DFT results

- PtSnS4 (space group P2/m): HSE06+D3 calculated band gap 1.51 eV
- monoclinic NaBi₃S₅ (space group C2/m): r²SCAN+rVV10 formation energy -0.62 eV per atom
- rhombohedral LaGaO₃ (space group R3̄c): r²SCANh, of the electrons alone, at long wavelengths birefringence 0.049, refractive index 2.093
- tetragonal BiOCl (space group P4/nmm): r²SCAN+rVV10 density 7.76 g/cm³, energy above competing phases -121 meV/atom, cohesive energy 3.74 eV/atom; vs experiment: density 7.72 g/cm³ (tetragonal, 298 K)